Within MS-B86bl, RbFeF6 in R-3m is found to have a volume of 18.3 Å³ per atom.